DFT results

According to optPBE-vdW, InZr2C (space group Cm) has a volume of 18.6 Å^3/atom.
At the DFT-LDA level, SiSn (space group P63mc) (-1% biaxial strain in the (0001) plane) shows a volume of 25.4 Å^3/atom.
At the MACE-MPA-0 (machine-learned potential) level, CdMgSSe (space group P3m1) (at 3 GPa) shows a volume of 25.3 Å^3/atom.
According to HSE06 hybrid DFT, Ni6Ru3W2Mo (space group C2/m) has a volume of 12.3 Å^3/atom.